Calculated properties

harmonic transition-state theory on rev-vdW-DF2 run on the reaction NH3* + F* → NH2* + HF* on Al-terminated Al3Ta(110) (remark: this method missed its lab check on barriers; a lower minimum lies just before the saddle) finished: log10 of the forward rate constant in s⁻¹ (200 °C, per site at unit coverages) = -1.9, log10 of the forward rate constant in s⁻¹ (300 °C, per site at unit coverages) = 0.6, log10 of the forward rate constant in s⁻¹ (400 °C, per site at unit coverages) = 2.4
harmonic transition-state theory on rev-vdW-DF2 run on bond-breaking step that turns adsorbed TiHF into adsorbed TiF plus hydrogen adatom on N/Ti-terminated TiN(100) (remark: this method missed its lab check on barriers) finished: log10 of the forward rate constant in s⁻¹ (200 °C) = -4.9, log10 of the forward rate constant in s⁻¹ (300 °C) = -1.7, log10 of the forward rate constant in s⁻¹ (400 °C) = 0.5, log10 of the backward rate constant in s⁻¹ (300 °C, per site at unit coverages) = 8.7